| Compound | Case | Functional | Remark | Result |
|---|---|---|---|---|
| adsorbed cyclo[CH2CH2CH2CH2CH2] on tetragonal MoSi2(110) with Mo/Si termination | - | r2SCAN+rVV10//rev-vdW-DF2 | the same calculation in rev-vdW-DF2 missed its lab check | E_ad (negative = bound) -0.66 eV; formation energy w.r.t. CH4(g) + H2(g) 3.26 eV |
| W(CO)6 adsorbed on the clean p(2×2) Si0.5Ge0.5(100) surface with buckled dimers | molecularly adsorbed at 0.82 per nm² | RPBE-D3//r2SCAN+rVV10 | the same calculation in r2SCAN+rVV10 missed its lab check; one random arrangement of the alloy | energy of adsorption, negative when adsorption is favorable -0.48 eV |
| GeH4 adsorbate on hydroxylated hexagonal wurtzite ZnO(10-10) with surface densities of 3.0 nm⁻² terminal OH, 3.0 nm⁻² bridging OH and 3.0 nm⁻² H2O | molecularly adsorbed at 0.75 per nm² | r2SCAN+rVV10 | not checked against measurements | energy of adsorption, negative when adsorption is favorable -0.32 eV |
| CH3CH2I adsorbed on Ir(111) precovered with 2.9 CH2CHCH2 per nm² | 1.03 nm² cell | optB88-vdW//rev-vdW-DF2 | the same calculation in rev-vdW-DF2 missed its lab check on clean surfaces | E_ad (negative = bound) -0.81 eV; E_ads − E_ads(clean surface), positive if weaker 0.33 eV |
| EtOH adsorbed on bare anatase TiO2(001) | molecularly adsorbed at 0.78 per nm² | HSE06-D3//r2SCAN+rVV10 | the real surface's reconstruction is left out; the surface is metastable, as it has a lower form; at best metastable, as a reacted form is lower in r2SCAN+rVV10; a bond of the surface opens | energy of adsorption, negative when adsorption is favorable -1.29 eV |
| Si2Cl6 on Si-terminated NbSi2(10-12) with 7.8 Cl atoms per nm² preadsorbed | simulation cell of 1.53 nm² in the surface plane | r2SCAN+rVV10//rev-vdW-DF2 | the same calculation in rev-vdW-DF2 missed its lab check on clean surfaces; the surface itself rearranges; the layer rearranges into a lower form than its reference | E_ad (negative = bound) -0.46 eV; E_ads − E_ads(clean surface), positive if weaker 0.08 eV |
| HNMe2 adsorbed on α-quartz SiO2(10-10) with 7.6 vicinal silanols per nm² | coverage 0.76 per nm², intact | HSE06-D3//r2SCAN+rVV10 | the same calculation in r2SCAN+rVV10 missed its lab check; at best metastable, as a reacted form is lower in r2SCAN+rVV10 | energy of adsorption, negative when adsorption is favorable -0.85 eV |
| Cl2/bixbyite-In2O3(111) (clean surface) | molecularly adsorbed at 0.56 per nm² | r2SCAN+rVV10 | not checked against measurements; at best metastable, as a reacted form is lower in r2SCAN+rVV10 | energy of adsorption, negative when adsorption is favorable -0.67 eV |
| acetic acid adsorbed on fluorinated α-Al2O3(0001), with 5.1 terminal F and 5.1 bridging F per nm² | molecularly adsorbed at 0.73 per nm² | r2SCAN+rVV10 | not checked against measurements; a bond of the surface opens | energy of adsorption, negative when adsorption is favorable -1.93 eV |
| N2O* on O-precovered Ru(0001), 9.8 O nm⁻² | simulation cell of 1.02 nm² in the surface plane | rev-vdW-DF2 | this method missed its lab check on clean surfaces | E_ad (negative = bound) -0.72 eV |
| RhCl(PF3)2 adsorbed on Rh(211) precovered with 7.3 CO per nm² | 1.78 nm² cell | RPBE//rev-vdW-DF2 | the same calculation in rev-vdW-DF2 missed its lab check on clean surfaces; it may split as it lands | E_ad (negative = bound) -0.24 eV |
| N(CH3)2-precovered (3.5 nm⁻²), Si-terminated NiSi2(111) with adsorbed NiCl2 | simulation cell of 1.15 nm² in the surface plane | RPBE//rev-vdW-DF2 | the same calculation in rev-vdW-DF2 missed its lab check on clean surfaces; it may split as it lands | E_ad (negative = bound) -1.30 eV; E_ads − E_ads(clean surface), positive if weaker 0.84 eV |
| NiCl2 on the Al/Ni-terminated (110) surface of NiAl at an initial CH3CH(CH2)CH3 coverage of 3.2 nm⁻² | simulation cell of 0.94 nm² in the surface plane | RPBE//rev-vdW-DF2 | the same calculation in rev-vdW-DF2 missed its lab check on clean surfaces; it may split as it lands | E_ad (negative = bound) -1.29 eV; E_ads − E_ads(clean surface), positive if weaker 0.71 eV |
| Mo(CH2CHCH2)Cp(CO)2 adsorbed on Mo(321) precovered with 6.6 CO per nm² | simulation cell of 1.67 nm² in the surface plane | rev-vdW-DF2 | this method missed its lab check on clean surfaces; an adsorbate's ring lies on the surface, and has nearly left its metal | E_ad (negative = bound) -3.73 eV |
| WF6 at the β-Si3N4(0001) surface, 6.0 Si–H bonds and 6.0 NH per nm² | molecularly adsorbed at 0.67 per nm² | rev-vdW-DF2//r2SCAN+rVV10 | not checked against measurements; the gap nearly closes, so it's sensitive to the cell and method | energy of adsorption, negative when adsorption is favorable -0.27 eV |
| I atom on Al-terminated θ-CuAl2 (001) in the presence of 19.2 adsorbed H per nm² | simulation cell of 1.46 nm² in the surface plane | RPBE//rev-vdW-DF2 | the same calculation in rev-vdW-DF2 missed its lab check on clean surfaces; the layer rearranges into a higher form than its reference, and a lower one may exist | E_ad (negative = bound) -1.84 eV; E_ads − E_ads(clean surface), positive if weaker 0.55 eV |
| AlH2Cl on the Al/Cu-terminated η2-CuAl(001) surface, with a the longest and b the shortest cell axis | - | RPBE//rev-vdW-DF2 | the same calculation in rev-vdW-DF2 missed its lab check | E_ad (negative = bound) -1.63 eV; formation energy relative to Al(s), HCl(g) and H2(g) -1.83 eV |
| MeCpH adsorbed on Al-terminated D023-ZrAl3(110) | MeCpH: 1-methylcyclopentadiene | RPBE//rev-vdW-DF2 | the same calculation in rev-vdW-DF2 missed its lab check | E_ad (negative = bound) -0.18 eV; formation energy w.r.t. CH4(g) + H2(g) 6.95 eV |
| SiMe3(NHSiMe3) adsorbed on bare hexagonal La2O3(0001) | coverage 0.83 per nm², intact | r2SCAN+rVV10 | not checked against measurements | energy of adsorption, negative when adsorption is favorable -0.87 eV |
| CF3 adsorbed on Si(111), with one H on each top Si atom | coverage 0.87 per nm², intact | HSE06-D3//r2SCAN+rVV10 | not checked against measurements; at best metastable, as a reacted form is lower in r2SCAN+rVV10; a bond of the surface opens | energy of adsorption, negative when adsorption is favorable -0.26 eV |
| adsorbed W(CO)6 on clean InP(110) | molecularly adsorbed at 0.68 per nm² | rev-vdW-DF2//r2SCAN+rVV10 | the same calculation in r2SCAN+rVV10 missed its lab check | energy of adsorption, negative when adsorption is favorable -0.48 eV |
| GaMe3 adsorbed on Ge(111), with one Cl on each top Ge atom | molecularly adsorbed at 0.80 per nm² | RPBE-D3//r2SCAN+rVV10 | not checked against measurements | energy of adsorption, negative when adsorption is favorable -0.36 eV |
| adsorbed BF3 on clean GaAs(110) | molecularly adsorbed at 0.74 per nm² | RPBE-D3//r2SCAN+rVV10 | the same calculation in r2SCAN+rVV10 missed its lab check | energy of adsorption, negative when adsorption is favorable -0.31 eV |
| AlCl3* on Al/Sc-terminated Al3Sc(111) precovered with 8.6 Cl*/nm² | simulation cell of 1.16 nm² in the surface plane | optB88-vdW//rev-vdW-DF2 | the same calculation in rev-vdW-DF2 missed its lab check on clean surfaces; an adsorbed state may be short-lived | E_ad (negative = bound) -0.49 eV |